DFT results

According to r2SCAN ΔSCF on r2SCAN+rVV10 geometries, a surface Co atom (bonded to 9 Co, and to F of the adsorbate; level with the adsorbate-free surface's top heavy atom; one of 6 alike) beside reacted NF3 (split into N (on Co) and 3 × F (on Co)) on clean (0001) surface of cobalt (coverage 1.19 per nm²) (remark: its lab check passed, but had no case like this; its calibration, in a metal, may not carry over; other products may be lower; about the mean of a spin-split line) has a core-level Co 2p3/2 binding energy (from the Fermi level, calibrated to one measured line) of 778.38 eV.